First-principles data

| Formula | Space group | Functional | Bulk modulus [GPa] | observed |
|---|---|---|---|---|
| CoC6H2O4N2·4H2O | P-1 | r2SCAN+rVV10 | 28 | - |
| La3AlO6 | Cmc2_1 | r2SCAN | 125 | - |
| γ-Ti3O5 | - | r2SCAN+U | 191 | - |
| K3TeCl | P2_1/m | r2SCAN+rVV10 | 14 | - |
| α-Si3N4 | P31c | r2SCAN+rVV10 | 241 | bulk modulus = 228.5 GPa (α) |
| W2Mn3Si | P6_3/mmc | r2SCAN | 253 | - |
| LuPdGa | P-62m | r2SCAN | 114 | - |
| ordered GaSb0.75P0.25 | P-43m | r2SCAN+rVV10 | 62 | - |
| Os2Al3 | I4/mmm | r2SCAN | 220 | - |
| Ni4Rh | I4/mmm | r2SCAN | 224 | - |
| C14 TaMn2 | - | r2SCAN | 119 | - |
| CuCd2AlSe4 | Cm | r2SCAN | 53 | - |
| Ba2Au17 | R-3m | r2SCAN | 112 | - |
| Th3AsN3 | R3m | r2SCAN | 130 | - |
| Na2Mn3O7 | P-1 | r2SCAN | 84 | - |
| ScAlTe3 | Cmc2_1 | r2SCAN+rVV10 | 28 | - |